Computed values

orthorhombic Al2Ga3As5 (Imm2, No. 44), (100) facet, 8.1 Å film by RPBE => E_vac − E_CBM 3.85 eV
rhombohedral InSc3N4 (R-3m, No. 166), (11-20) facet, 8.1 Å film by optB88-vdW => E_vac − E_CBM 3.51 eV
monoclinic Sn4S5Se3 (Pm, No. 6) by MACE-MPA-0+D3(BJ) (machine-learned potential) => lowest zone-center optical phonon frequency (negative if imaginary) 40.36 cm^-1
monoclinic Sn3Zn4GeO12 (Cm, No. 8) by PBE => electron effective mass 0.29 m0
orthorhombic antimony phosphide (Aem2, No. 39), atomically thin sheet, 3 layers by PBE+D3(BJ) (remark: doubtful) => DOS near E_F (about ±0.2 eV) 0.100 states/eV per atom
trigonal Ga6AsSb5 (P3m1, No. 156), neutral As-on-Ga antisite (site 1 of 6), 36-atom cell by LDA => mean outward NN displacement Δr around the defect 0.122 Å, maximum atomic displacement in the host lattice 0.182 Å
rhombohedral NiPtMg4Li2 (R-3m, No. 166), neutral Mg-on-Pt antisite, 32-atom cell by LDA => DOS near E_F (about ±0.4 eV) 0.407 states/eV per atom
cubic GaCoFeMn (F-43m, No. 216), neutral Fe-on-Co antisite, 32-atom cell by PBEsol (remark: doubtful) => DOS near E_F (about ±0.4 eV) 0.860 states/eV per atom, electron spin polarization in an energy window around E_F 71.36 %, total magnetic moment per cell 23.43 μB, largest on-site spin moment 2.496 μB
orthorhombic Sn2SSe (Pmn21, No. 31), (100) facet, 6.2 Å film by PBEsol => E_vac − E_CBM 4.30 eV
RbSn3 (P63/mmc), (0001) surface, 8.1 Å film by PBEsol => surface energy σ 0.26 J m⁻²
B1 zirconium carbide, substitutional Bi impurity at the Zr site, 1 in 16 by r2SCAN => DOS near E_F (about ±0.4 eV) 0.222 states/eV per atom
orthorhombic W2GeSi3 (Amm2, No. 38), (010) facet, 4.6 Å film by PBE => average nearest-neighbour interatomic distance 2.573 Å, extent of the slab's atomic coordinates along the surface normal 3.205 Å, minimum nearest-neighbour distance 2.539 Å